[r²SCAN+rVV10] non-crystalline GeS₂, one H2O molecule, transition-state structure in one cell's limiting constriction, whose centre lies 1.6 Å from the nearest atom of the undistorted network, shortest contact 2.27 Å from guest H to host S (remark: a learned potential made the glass; a lower path may be missing): 7th highest guest harmonic frequency in the frozen-host approximation = 210 cm^-1, 8th highest guest harmonic frequency in the frozen-host approximation = 130 cm^-1
[r²SCAN+rVV10] amorphous La2Si2O7, one H2O molecule, at one cell's bottleneck, in a ring of 3 La, 1 Si and 4 O atoms, centred 1.66 Å from the nearest atom of the undisturbed glass, closest contact H to O 1.40 Å, at the transition state (remark: a learned potential made the glass; bonds of the glass change; for the intact gas, which may also react with the glass): 7th highest guest harmonic frequency in the frozen-host approximation = 460 cm^-1, 8th highest guest harmonic frequency in the frozen-host approximation = 400 cm^-1